With CCSD(T)//ωB97X-D3(BJ), we obtain for the reaction NbH3(g) + e⁻ → NbH2⁻(g) + H(g) (remark: not checked against measurements; a structure keeps a stray imaginary mode) a thermochemical threshold energy at 0 K of 1.74 eV.
With r2SCAN-D4//PBE0-D3(BJ), we obtain for the gas-phase reaction SnCl4 + HF → SnFCl3 + HCl (remark: not checked against measurements; the barrier from the reactants' complex may be much higher) an activation enthalpy at 298 K (one step, from separated reactants) of 38.9 kJ/mol.
With transition-state theory on ωB97M-V//r2SCAN+rVV10, we obtain for the reaction O-[C3H9Si]* + Si2Cl6 → O-Si(SiCl3)Cl2* + [C3H9Si]Cl at a full inhibitor layer of (dimethylamino)trimethylsilane (bound by SiMe3(NMe2) + H* → SiC3H9* + C2H7N; 0.7 per nm²) on methylated a-SiO2 (SiOCH model) with 2.8 Si-CH3 and 1.4 OH per nm² (10 Pa gas pressure, 1.45 nm² cell) (remark: not checked against measurements; an unconfirmed saddle; one patch of a glass that a learned potential made; the slab may have a lower form; with estimated vibrations) a log10 of the rate constant of the reaction from the adsorbed state in s⁻¹ (400 °C) of -5.4.
With a collision-limit estimate on ωB97M(2)//PBE0-D3(BJ) with Lindemann falloff, we obtain for the gas-phase reaction CHICO → CHCO + I (remark: not checked against measurements) a log10 of an upper bound on the rate constant in s⁻¹ (300 °C, in 100 Pa of N2) of -8.2.
With transition-state theory on r2SCAN+rVV10, we obtain for methoxo(methyl)bis(methylcyclopentadienyl)hafnium adsorbed on a full inhibitor layer of pyridine (bound by pyridine → pyridine*; 2.5 per nm²), less one molecule per cell, on clean Ru(0001) (1.57 nm² of surface per supercell) (remark: not checked against measurements; with estimated vibrations) a Arrhenius activation energy of molecular desorption (250 °C) of 1.66 eV, a log10 of the prefactor of molecular desorption in s⁻¹ (250 °C) of 21.4, a log10 of the rate constant of molecular desorption in s⁻¹ (150 °C) of 1.6, a log10 of the rate constant of molecular desorption in s⁻¹ (250 °C) of 5.4 and a log10 of the rate constant of molecular desorption in s⁻¹ (350 °C) of 7.9.
With optB88-vdW//r2SCAN+rVV10, we obtain for the reaction OH* + FC6H4NH2 → C6H5FN* + H2O on amorphous Al2O3 with 7.2 OH per nm² (1.11 nm² cell) (remark: r2SCAN+rVV10 missed its lab check on barriers; one patch of a glass that a learned potential made; the slab has a lower form) an activation barrier (from the adsorbed state) of 1.53 eV and a transition-state energy (relative to the separated reactants) of 0.02 eV.
With r2SCAN with semicore states, we obtain for an O atom (bonded to 3 Zn at 1.90 to 1.94 Å) in amorphous In-Ga-Zn oxide (In:Ga:Zn = 2:1:2) (defect-free, quenched sample 3) (remark: such values missed their lab check; a learned potential made the glass) a quadrupole coupling C_Q of ¹⁷O of 2.92 MHz.
With HSE06//r2SCAN+rVV10, we obtain for the reaction O(surface) + Cl2(g) → 2 Cl(surface) + 1/2 O2(g) on reconstructed clean β-Ga2O3(010) surface after replacement of 2.9 O atoms per nm² with 2 Cl each (periodic surface cell, 1.37 nm² in area) (remark: not checked against measurements; a rebuilt layer, which a real surface needn't reach) a mean reaction energy (from zero up to this coverage) of -1.46 eV.
With LDA on r2SCAN+rVV10 geometries, we obtain for substitutional Ce_Hf defect at the (100) 180° domain wall of Pca2_1 HfO2 (same tetragonal distortion in both domains, no polar-layer offset, q = 0, defect at nonpolar parent coordinates (0, 0, 0), 51 Å² of DW per defect) (remark: not checked against measurements) a size of its energy difference between the two domains of 0.003 eV.
With r2SCAN+rVV10, we obtain for the reaction O-H* + Ru(tmm)(CO)3 → O-Ru(CO)3(tmm·H)* (Ru(tmm)(CO)3 = tricarbonyl(trimethylenemethane)ruthenium) at a full inhibitor layer of 3-hexyne (bound by hexyne + H* → C6H11*; 3.0 per nm²) on hydroxylated monoclinic ZrO2 (-111) surface with a bridging OH density of 4.5 nm⁻² (1.33 nm² of surface per supercell) a Bader charge of the reacting O atom at the transition state of -1.18 e, a Bader charge of the reacting H atom at the transition state of 0.45 e, a Bader charge of the reacting Ru atom at the transition state of 1.07 e and a Bader charge of the reacting C atom at the transition state of -0.19 e.
Calculations on Ir(EtCp)(CO)2 adsorbed on Ir(111) with optB88-vdW//rev-vdW-DF2 (remark: the same calculation in rev-vdW-DF2 missed its lab check on binding energies) yield a harmonic free energy of adsorption at 10 Pa (200 °C) of -2.10 eV, a harmonic free energy of adsorption at 10 Pa (300 °C) of -1.78 eV and a harmonic free energy of adsorption at 10 Pa (400 °C) of -1.47 eV.
With rev-vdW-DF2, we obtain for the reaction SiCl2SiCl3* → SiCl3* + SiCl2* on Si-terminated tetragonal MoSi2(112) precovered with 3.2 CH per nm² (slab area 1.24 × 10⁻¹⁴ cm² per cell) (remark: this method missed its lab check on clean surfaces' barriers; the surface itself rearranges; the barrier may be too high, as the path starts above the reactants' lowest state) a reverse activation barrier from the separately adsorbed products of 1.59 eV.
With r2SCAN-D4/SMD//B3LYP-D4, we obtain for the aqueous cleavage of the Si-Cl bond of Si(SiH3)3-Cl (a cluster model of silicon after a halogen's etch) by HF2⁻ (3 further explicit waters, etchant at 1 mol/L, an alternative to the lowest path found, associative path) (remark: this method missed its lab check; rough, as a constrained structure stands in for a saddle) a Gibbs energy barrier at 25 °C (largest rise from the reactants or any minimum reached first) of 77.2 kJ/mol.
Calculations on an O atom (neighbours Ga at 1.84 Å (which has 4 O), Ga at 1.95 Å (5 O), In at 2.12 Å (6 O)) in InGaZnO4 in the amorphous state (defect-free, quenched sample 7, rearranged to a lower-energy structure, broadened by 1 eV, energy axis aligned to the experimental ZnO peak) with r2SCAN with half a core hole (remark: such values missed their lab check; a learned potential made the glass) yield an onset of the O K-edge absorption (where the cross-section reaches 0.25 Mb) of 532.05 eV, a centroid of the O K-edge absorption (over 528 to 548 eV) of 539.16 eV, a peak energy of the O K-edge absorption (1st of 3 peaks) of 534.4 eV, a peak energy of the O K-edge absorption (2nd of 3 peaks) of 537.2 eV and a peak energy of the O K-edge absorption (3rd of 3 peaks) of 541.5 eV.
With ωB97M-V//PBE0-D3(BJ), we obtain for the gas-phase reaction BiMe3 + NH3 → BiMe2(NH2) + CH4 (remark: not checked against measurements) a reaction enthalpy at 298 K of -9.9 kJ/mol, a Gibbs energy of reaction at 298 K and 1 bar of -12 kJ/mol, a Gibbs energy of reaction at 500 K and 1 bar of -13 kJ/mol and a Gibbs energy of reaction at 700 K and 1 bar of -14 kJ/mol.
Calculations on interstitial H in non-crystalline In-Ga oxide of metal ratio In:Ga = 1:5 with r²SCAN (remark: a learned potential made the glass; not checked against measurements; leaves out levels buried in the valence band; some of its traps are shallow in r2SCAN, and may ionise in a larger cell) yield a standard deviation over sites of the filled Kohn-Sham defect level (charge -1, as a hydroxyl beside two trapped electrons) of 0.29 eV.